Computed values

According to DLPNO-CCSD(T)/CBS//B3LYP-D4 plus ωB97M-V/SMD solvation, F⁻-induced Si–Si bond scission in the silicon model cluster Si(OH)F2–SiH3 in water (associative attack at 1 molar etchant, with 3 more water molecules included explicitly) (remark: this method missed its lab check; the change with temperature is unreliable) has a log10 of the reaction rate per bond in 1/s from the Eyring equation at 80 °C with 1 M etchant of 0.9. At the LC-ωPBE-D3(BJ)/SMD//B3LYP-D4 level, HF2⁻ attack on a SiH2F-GeH3 cluster representing SiGe with Si–Ge bond rupture in aqueous medium (associative attack at 1 molar etchant, with 3 more water molecules included explicitly) (remark: this method missed its lab check; the change with temperature is unreliable; ωB97M-V's barriers for Ge and SiGe are far above those from measured etch rates) shows a log10 of the reaction rate per bond in 1/s from the Eyring equation at 80 °C with 1 M etchant of 1.4. According to r²SCAN-D4/SMD//B3LYP-D4, the aqueous oxidation of the Si-C bond of Si(OSiH3)3-CH3 (a cluster model of a low-k organosilicate) by H2O2 with F⁻ (nonconcerted oxidation, 3 additional explicit H₂O, 1 M preformed etchant complex) (remark: this method missed its lab check; the change with temperature is unreliable) has a log10 of the Eyring rate constant per bond (s⁻¹) at 80 °C and 1 M preassociated etchant of -4.0. According to LC-ωPBE-D3(BJ)/SMD//B3LYP-D4, the aqueous cleavage of the Si-O bond of Si(OSiH3)2(CH3)-OSiH3 (a cluster model of a low-k organosilicate) by acetic acid (direct reaction in 1 M etchant without forming an adduct, 3 extra explicit solvent waters) (remark: this method missed its lab check; the change with temperature is unreliable) has a log10 of the reaction rate per bond in 1/s from the Eyring equation at 80 °C with 1 M etchant of -2.8. According to LC-ωPBE-D3(BJ)/SMD//B3LYP-D4, the aqueous cleavage of the Si-O bond of Si(CH3)3-OSi(OH)3 (a cluster model of a silylated oxide or low-k film) by F⁻ with NH4⁺ (explicit solvation by 3 extra waters, 1 molar etchant in preassociated form, associative channel) (remark: this method missed its lab check; the change with temperature is unreliable) has a log10 of the Eyring rate constant per bond (s⁻¹) at 80 °C and 1 M preassociated etchant of -3.0. According to LC-ωPBE-D3(BJ)/SMD//B3LYP-D4, the aqueous oxidation of the Si-Si bond of SiH-Si under the dimer of a nine-atom cage cut from Si(100) and capped with H (a cluster model of silicon) by H2O2 (3 additional explicit water molecules, 1 M etchant, stepwise oxidation) (remark: this method missed its lab check; the change with temperature is unreliable) has a log10 of the reaction rate per bond in 1/s from the Eyring equation at 80 °C with 1 M etchant of -11.8. At the ωB97M-V/C-PCM//B3LYP-D4 level, the cleavage of the Ge–O bond by H2O2 (O–O bond retained) in water for the Ge(OH)3-OGeH3 cluster model of GeO2 (associative attack at 1 molar etchant, with 3 more water molecules included explicitly) (remark: this method missed its lab check; the change with temperature is unreliable) shows a log10 of the reaction rate per bond in 1/s from the Eyring equation at 80 °C with 1 M etchant of 3.3. According to r²SCAN-D4/SMD//B3LYP-D4, the splitting of the Ge-Ge bond by aqueous F⁻ in the GeH(GeH3)F-GeH3 cluster representing germanium (associative attack at 1 molar etchant, with 3 more water molecules included explicitly) (remark: this method missed its lab check; the change with temperature is unreliable; ωB97M-V's barriers for Ge and SiGe are far above those from measured etch rates) has a log10 of the reaction rate per bond in 1/s from the Eyring equation at 80 °C with 1 M etchant of -6.2. According to PBE0-D3(BJ)/SMD//B3LYP-D4, the aqueous cleavage of the Si-O bond of Si(CH(CH3)2)(OH)2-OSiH3 (a cluster model of a low-k film or a silane's monolayer) by F⁻ (associative attack at 1 molar etchant, with 3 more water molecules included explicitly) (remark: this method missed its lab check; the change with temperature is unreliable) has a log10 of the reaction rate per bond in 1/s from the Eyring equation at 80 °C with 1 M etchant of -0.3. According to r²SCAN-D4/SMD//B3LYP-D4, the aqueous cleavage of the Si-C bond of Si(OSiH3)2(OH)-CH3 (a cluster model of a low-k organosilicate) by HF (3 further explicit waters, etchant at 1 mol/L, associative path) (remark: this method missed its lab check; the change with temperature is unreliable) has a log10 of the reaction rate per bond in 1/s from the Eyring equation at 80 °C with 1 M etchant of -11.5. According to DLPNO-CCSD(T)/CBS//B3LYP-D4 plus ωB97M-V/SMD solvation, Si–H bond cleavage in SiH3-H by OH⁻ in aqueous solution (associative attack at 1 molar etchant, with 3 more water molecules included explicitly) (remark: this method missed its lab check; the change with temperature is unreliable) has a log10 of the reaction rate per bond in 1/s from the Eyring equation at 80 °C with 1 M etchant of 0.7. At the PBE0-D3(BJ)/SMD//B3LYP-D4 level, Si–O bond cleavage in Si(OSiH3)(OH)2-OSiH3 (SiO2 cluster model) by HF with HCl in aqueous solution (explicit solvation by 3 extra waters, 1 molar etchant in preassociated form, associative channel) (remark: this method missed its lab check; the change with temperature is unreliable) shows a log10 of the Eyring rate constant per bond (s⁻¹) at 80 °C and 1 M preassociated etchant of 1.6. According to LC-ωPBE-D3(BJ)/SMD//B3LYP-D4, the aqueous cleavage of the Si-O bond of SiF3-OSiF3 (a cluster model of SiO2) by HF with H3O⁺ (3 further explicit waters, etchant at 1 mol/L, its parts already together, associative path) (remark: this method missed its lab check; the change with temperature is unreliable; rough, as its top isn't a saddle) has a log10 of the Eyring rate constant per bond (s⁻¹) at 80 °C and 1 M preassociated etchant of 5.6. According to ωB97M-V/C-PCM//B3LYP-D4, the aqueous cleavage of the Hf-O bond of Hf(OH)3-OZr(OH)3 (a cluster model of doped or mixed HfO2) by F⁻ (3 further explicit waters, etchant at 1 mol/L, a path on which the metal first binds the new group) (remark: this method missed its lab check; the change with temperature is unreliable; the metal has fewer neighbors than in many solids, so may react far more easily than its film; the metal may hold too few waters; ωB97M-V's barriers on metals are below measured ones; forms with a further bridge, which can be much lower, were left out) has a log10 of the reaction rate per bond in 1/s from the Eyring equation at 80 °C with 1 M etchant of 1.9. At the PBE0-D3(BJ)/SMD//B3LYP-D4 level, the aqueous cleavage of the Si-O bond of Si(OH)2-O in the ring Si(OH)2O(Si(OH)2O)3 (a cluster model of SiO2) by acid hydrolysis with H3O⁺ (3 further explicit waters, etchant at 1 mol/L, associative path) (remark: this method missed its lab check; the change with temperature is unreliable; probably too high, as the hydronium must stay beside the bond) shows a log10 of the reaction rate per bond in 1/s from the Eyring equation at 80 °C with 1 M etchant of -1.4 and a log10 of the reaction rate per bond in 1/s from the Eyring equation at 160 °C with 1 M etchant of -0.8. At the PBE0-D3(BJ)/SMD//B3LYP-D4 level, aqueous acid attack by H3O⁺ on cluster-modeled Ga2O3 (Ga(OH)2(H2O)-OGa(OH)2(H2O)) with hydrolytic Ga-O bond rupture (hydrolysis reaction, 3 additional explicit waters, etchant concentration 1 mol/L) (remark: this method missed its lab check; the change with temperature is unreliable; the metal has fewer neighbors than in many solids, so may react far more easily than its film; the metal may hold too few waters; ωB97M-V's barriers on metals are below measured ones; forms with a further bridge, which can be much lower, were left out) shows a log10 of the reaction rate per bond in 1/s from the Eyring equation at 80 °C with 1 M etchant of 8.4 and a log10 of the reaction rate per bond in 1/s from the Eyring equation at 160 °C with 1 M etchant of 6.9. At the PBE0-D3(BJ)/SMD//B3LYP-D4 level, the aqueous cleavage of the Ge-Ge bond of Ge(GeH3)3-GeH3 (a cluster model of germanium) by HF2⁻ (3 further explicit waters, etchant at 1 mol/L, direct path with no adduct) (remark: this method missed its lab check; the change with temperature is unreliable; ωB97M-V's barriers for Ge and SiGe are far above those from measured etch rates) shows a log10 of the reaction rate per bond in 1/s from the Eyring equation at 80 °C with 1 M etchant of -14.5. At the PBE0-D3(BJ)/SMD//B3LYP-D4 level, Si–O bond cleavage in Si(OSiH3)2(OH)-OSiH3 (SiO2 cluster model) by HF with HCl in aqueous solution (explicit solvation by 3 extra waters, 1 molar etchant in preassociated form, associative channel) (remark: this method missed its lab check; the change with temperature is unreliable) shows a log10 of the Eyring rate constant per bond (s⁻¹) at 80 °C and 1 M preassociated etchant of 0.5. At the ωB97M-V/C-PCM//B3LYP-D4 level, the NH2O⁻-induced splitting of the Si–N bond of the water-solvated silicon nitride cluster Si(NH2)3-NH2 (associative attack at 1 molar etchant, with 3 more water molecules included explicitly) (remark: this method missed its lab check; the change with temperature is unreliable; ωB97M-V's Si-N barriers are far below those from measured etch rates) shows a log10 of the reaction rate per bond in 1/s from the Eyring equation at 80 °C with 1 M etchant of 3.3. At the ωB97M-V/C-PCM//B3LYP-D4 level, the breaking of the Si-O bond in a cluster model of SiO2, SiF3-OSi(OH)3, by HF with H3O⁺ participation in the aqueous phase (explicit solvation by 3 extra waters, 1 molar etchant in preassociated form, associative channel) (remark: this method missed its lab check; the change with temperature is unreliable) shows a log10 of the Eyring rate constant per bond (s⁻¹) at 80 °C and 1 M preassociated etchant of 2.5. At the LC-ωPBE-D3(BJ)/SMD//B3LYP-D4 level, OH⁻ attack on a Si(OH)2F-OSi(OH)3 cluster representing SiO2 with Si–O bond rupture in aqueous medium (no further explicit waters, etchant at 1 mol/L, associative path) (remark: this method missed its lab check; the change with temperature is unreliable; with so few waters the separated reactants lie too high, so the etchant seems too reactive) shows a log10 of the reaction rate per bond in 1/s from the Eyring equation at 80 °C with 1 M etchant of 6.7. At the LC-ωPBE-D3(BJ)/SMD//B3LYP-D4 level, the aqueous cleavage of the Si-C bond of SiF3-CH3 (a cluster model of a low-k organosilicate) by water (2 further explicit waters, in pure water, associative path) (remark: this method missed its lab check; the change with temperature is unreliable) shows a log10 of the Eyring rate constant per bond (s⁻¹) in pure water at 80 °C of -11.6 and a log10 of the Eyring rate constant per bond (s⁻¹) in pure water at 160 °C of -8.8. According to PBE0-D3(BJ)/SMD//B3LYP-D4, H2PO4⁻ attack on a SiF3-OSiH3 cluster representing SiO2 with Si–O bond rupture in aqueous medium (associative attack at 1 molar etchant, with 3 more water molecules included explicitly) (remark: this method missed its lab check; the change with temperature is unreliable) has a log10 of the reaction rate per bond in 1/s from the Eyring equation at 80 °C with 1 M etchant of 7.6 and a log10 of the reaction rate per bond in 1/s from the Eyring equation at 160 °C with 1 M etchant of 7.0. At the LC-ωPBE-D3(BJ)/SMD//B3LYP-D4 level, hydrolysis of the Si–Sn bond in the SiGeSn cluster model SiH3-SnH3 by H2O in aqueous solution (direct pathway with no adduct intermediate, in pure water, 3 extra water molecules treated explicitly) (remark: this method missed its lab check; the change with temperature is unreliable) shows a log10 of the Eyring rate constant per bond (s⁻¹) in pure water at 80 °C of -1.8 and a log10 of the Eyring rate constant per bond (s⁻¹) in pure water at 160 °C of -0.2. At the LC-ωPBE-D3(BJ)/SMD//B3LYP-D4 level, the aqueous cleavage of the Si-N bond of Si(OH)3-NH2 (a cluster model of silicon nitride) by F⁻ with NH4⁺ (3 further explicit waters, etchant at 1 mol/L, its parts already together, associative path) (remark: this method missed its lab check; the change with temperature is unreliable; ωB97M-V's Si-N barriers are far below those from measured etch rates) shows a log10 of the Eyring rate constant per bond (s⁻¹) at 80 °C and 1 M preassociated etchant of 4.6. According to r²SCAN-D4/SMD//B3LYP-D4, HF-mediated Si–O bond scission in the SiO2 model cluster SiF3-OSiH3 in water (associative attack at 1 molar etchant, with 3 more water molecules included explicitly) (remark: this method missed its lab check; the change with temperature is unreliable) has a log10 of the reaction rate per bond in 1/s from the Eyring equation at 80 °C with 1 M etchant of 7.5. According to LC-ωPBE-D3(BJ)/SMD//B3LYP-D4, the aqueous cleavage of the Si-N bond of Si(OH)3-NH2 (a cluster model of silicon nitride) by acid hydrolysis with H3O⁺ (4 further explicit waters, etchant at 1 mol/L, associative path) (remark: this method missed its lab check; the change with temperature is unreliable; ωB97M-V's Si-N barriers are far below those from measured etch rates) has a log10 of the reaction rate per bond in 1/s from the Eyring equation at 80 °C with 1 M etchant of 8.3 and a log10 of the reaction rate per bond in 1/s from the Eyring equation at 160 °C with 1 M etchant of 8.7. At the r²SCAN-D4/SMD//B3LYP-D4 level, the aqueous oxidation of the Si-H bond of Si(GeH3)2(OH)-H (a cluster model of SiGe) by H2O2 (3 further explicit waters, etchant at 1 mol/L, multistep oxidation) (remark: this method missed its lab check; the change with temperature is unreliable) shows a log10 of the reaction rate per bond in 1/s from the Eyring equation at 80 °C with 1 M etchant of 0.8. At the LC-ωPBE-D3(BJ)/SMD//B3LYP-D4 level, the aqueous cleavage of the Si-Si bond of Si(SiH3)(PH2)(OH)-SiH3 (a cluster model of silicon with phosphorus) by HF (3 further explicit waters, etchant at 1 mol/L, associative path) (remark: this method missed its lab check; the change with temperature is unreliable) shows a log10 of the reaction rate per bond in 1/s from the Eyring equation at 80 °C with 1 M etchant of -4.9. At the PBE0-D3(BJ)/SMD//B3LYP-D4 level, the aqueous cleavage of the Si-H bond of Si(SiH3)(PH2)(OH)-H (a cluster model of silicon with phosphorus) by OH⁻ (associative attack at 1 molar etchant, with 3 more water molecules included explicitly) (remark: this method missed its lab check; the change with temperature is unreliable) shows a log10 of the reaction rate per bond in 1/s from the Eyring equation at 80 °C with 1 M etchant of 3.8. According to LC-ωPBE-D3(BJ)/SMD//B3LYP-D4, NH3-mediated Sn–O bond hydrolysis in Sn(OH)3–OSn(OH)3 (SnO2 cluster model) in water (hydrolysis reaction, 3 additional explicit waters, etchant concentration 1 mol/L) (remark: this method missed its lab check; the change with temperature is unreliable; the metal has fewer neighbors than in many solids, so may react far more easily than its film; the metal may hold too few waters; ωB97M-V's barriers on metals are below measured ones; forms with a further bridge, which can be much lower, were left out) has a log10 of the reaction rate per bond in 1/s from the Eyring equation at 80 °C with 1 M etchant of 6.7. At the LC-ωPBE-D3(BJ)/SMD//B3LYP-D4 level, the aqueous cleavage of the Si-O bond of Si(OH)2-O in the ring Si(OH)2O(SiH2O)3 (a cluster model of SiO2) by acid hydrolysis with H3O⁺ (associative attack at 1 molar etchant, with 3 more water molecules included explicitly) (remark: this method missed its lab check; the change with temperature is unreliable; probably too high, as the hydronium must stay beside the bond) shows a log10 of the reaction rate per bond in 1/s from the Eyring equation at 80 °C with 1 M etchant of -1.9 and a log10 of the reaction rate per bond in 1/s from the Eyring equation at 160 °C with 1 M etchant of -1.2.